DFT results

| formula | symmetry | theory | remark | result |
|---|---|---|---|---|
| ordered Sr0.5Ca0.5Ir2Ge2 | Cmmm | PET-OMat-S (machine-learned potential) | - | lowest Γ-point phonon frequency excluding acoustic modes (imaginary reported as negative) 69.95 cm^-1 |
| ordered Hf0.75Zr0.25O2 | I-42m | DFT-HSE06 | doubtful: it includes the strain energy of another functional's geometry | mixing enthalpy with respect to P42/nmc HfO2 and P42/nmc ZrO2 0.678 meV per atom |
| CaClI | C2/m | rVV10 | - | lowest Γ-point phonon frequency excluding acoustic modes (imaginary reported as negative) 40.81 cm^-1 |
| Sr2ZnO3 | Immm | DFT (LDA) | - | polycrystalline transverse sound velocity 3.287 km s⁻¹; Debye temperature derived from elastic moduli 449.8 K |